(1 0 0) Ti2GeSi3 surface (C2, #5), 8.4 Å film by PBEsol → average nearest-neighbour interatomic distance 2.535 Å, film thickness measured between the outermost atomic centers 6.456 Å, minimum nearest-neighbour distance 2.490 Å
anatase-type ZrO2 (I41/amd), (100) surface, 6.0 Å film by PBE → average nearest-neighbour interatomic distance 2.005 Å, film thickness measured between the outermost atomic centers 4.749 Å, minimum nearest-neighbour distance 1.946 Å